When the reaction MoO2(acac)2* → MoO2(acac)* + acac* on Mo(321) precovered with 9.0 NH per nm² (1.67 nm² cell, acac: acetylacetonate) is calculated with harmonic transition-state theory on rev-vdW-DF2 (remark: this method missed its lab check on clean surfaces' barriers; the layer rearranges into a higher form than its reference, and a lower one may exist; the barrier may be far too high, as the path may not begin at the reactant's lowest pose; the surface itself rearranges; the search may have missed a lower arrangement of the layer; only an estimate, as no saddle converged; may be too fast, as any rise to the separated fragments isn't counted), the log10 of the forward rate constant in s⁻¹ at 200 °C is -0.5, the log10 of the forward rate constant in s⁻¹ at 300 °C is 1.9 and the log10 of the forward rate constant in s⁻¹ at 400 °C is 3.6.
We ran harmonic transition-state theory on RPBE//rev-vdW-DF2 on the elementary step IrF₆* → IrF₅* + F* on H-covered Ir(211) with 5.5 preadsorbed H atoms per nm² (1.09 nm² cell) (remark: may be too fast, as any rise to the separated fragments isn't counted) and found that its log10 of the forward rate constant in s⁻¹ at 200 °C is 8.3, its log10 of the forward rate constant in s⁻¹ at 300 °C is 9.0, its log10 of the forward rate constant in s⁻¹ at 400 °C is 9.5 and its decadic logarithm of the reactive sticking coefficient at 300 °C in the absence of blocking by the layer is -0.3.
When the reaction Rh(EtCp)(CO)2* → Rh(CO)2* + (EtCp)* on Rh(111) precovered with 10.2 H per nm² (1.57 nm² cell) is calculated with harmonic transition-state theory on rev-vdW-DF2 (remark: this method missed its lab check on clean surfaces' barriers; DFT didn't follow the whole path; may be too fast, as any rise to the separated fragments isn't counted), the log10 of the forward rate constant in s⁻¹ at 200 °C is 5.7, the log10 of the forward rate constant in s⁻¹ at 300 °C is 7.0, the log10 of the forward rate constant in s⁻¹ at 400 °C is 8.0 and the decadic logarithm of the reactive sticking coefficient at 300 °C in the absence of blocking by the layer is 0.0.
When detachment of the CH₂CHCHCHCHCH ring from Ru(cyclo[CH₂CHCHCHCHCH])(CO)₃* on Ru(101̄1), with the ring and Ru(CO)₃ both remaining adsorbed is calculated with harmonic transition-state theory on r²SCAN+rVV10//rev-vdW-DF2 (remark: the same calculation in rev-vdW-DF2 missed its lab check on barriers; an adsorbate's ring lies on the surface, and has nearly left its metal; the barrier may be too low, as DFT didn't follow the whole path; the barrier may be far too high, as the path may not begin at the reactant's lowest pose), the log10 of the forward rate constant in s⁻¹ at 200 °C is 7.0, the log10 of the forward rate constant in s⁻¹ at 300 °C is 8.1 and the log10 of the forward rate constant in s⁻¹ at 400 °C is 8.9.
We ran harmonic transition-state theory on RPBE//rev-vdW-DF2 on the reaction CoCp(CO)2* → Co(CO)2* + (Cp)* on Si-terminated CoSi2(111) precovered with 6.1 I per nm² (1.49 nm² cell) (remark: the layer rearranges into a higher form than its reference, and a lower one may exist; the search may have missed a lower arrangement of the layer; a lower path may have been missed; only an estimate, as no saddle converged; may be too fast, as any rise to the separated fragments isn't counted; DFT didn't follow the whole path; the reactant is unbound in this method, so this means little) and found that its log10 of the forward rate constant in s⁻¹ at 200 °C is -26.2, its log10 of the forward rate constant in s⁻¹ at 300 °C is -19.6 and its log10 of the forward rate constant in s⁻¹ at 400 °C is -15.0.